[DFT (PBEsol)] Ti2Pd3Pt3 (No. 166), 2/2 superlattice (remark: doubtful: the average over energy may be far from the value at the Fermi level itself, and can even change the other way): density of states within about 0.4 eV of the Fermi energy = 0.694 states/eV per atom